{"formula": "gas-phase reaction AlCl2(NMe2) → AlCl2 + NMe2", "xc": "a collision-limit estimate on ωB97M(2)//PBE0-D3(BJ)", "remark": "not checked against measurements", "log10 of an upper bound on the high-pressure rate constant in s⁻¹ (200 °C)": -23.8, "log10 of an upper bound on the high-pressure rate constant in s⁻¹ (300 °C)": -16.2, "log10 of an upper bound on the high-pressure rate constant in s⁻¹ (400 °C)": -10.9}